DFT results

r2SCAN+rVV10 predicts that the Pt$_{2}$Si(101)/ThTe(110) interface has a separation work of 2.57 J/m2, a d$_{min}$ (film–substrate) of 2.65 Å and an interfacial contact potential of 2.40 eV.
r2SCAN+rVV10 predicts that the Ti$_{3}$AlN(110)/tetragonal HfO$_{2}$(100) interface, fit 2 (remark: this method failed a lab check: work of separation) has a separation work of 2.75 J/m2.
r2SCAN+rVV10 gives Im-3m Nb(100) on Fm-3m BaSe(100) (remark: this method failed a lab check: work of separation) a separation work of 1.24 J/m2.
r2SCAN+rVV10 predicts that the VB(010)/Mg(10-11) interface, fit 3 has a separation work of 3.18 J/m2, a d$_{min}$ (film–substrate) of 2.47 Å and an interfacial contact potential of -0.0888 eV.
r2SCAN+rVV10 predicts that the ZrMo$_{2}$(110)/Au(111) interface has a separation work of 3.96 J/m2, a d$_{min}$ (film–substrate) of 2.71 Å and an interfacial contact potential of -1.29 eV.
r2SCAN+rVV10 gives P63mc KSnAs(10-10) on Pm-3m BaZrO3(100) a separation work of 0.822 J/m2, a d$_{min}$ (film–substrate) of 2.23 Å and an interface dipole potential step ΔV of 0.568 eV.
r2SCAN+rVV10 gives Fm-3m PbS(100) on Fddd Ag2SO4(001) a separation work of 0.632 J/m2, a d$_{min}$ (film–substrate) of 2.52 Å and an interface dipole potential step ΔV of -1.04 eV.
r2SCAN+rVV10 predicts that the PbSb$_{2}$O$_{6}$(11-20)/Si(110) interface, fit 2 has a separation work of 2.89 J/m2, a d$_{min}$ (film–substrate) of 1.65 Å and an interface dipole potential step ΔV of -0.197 eV.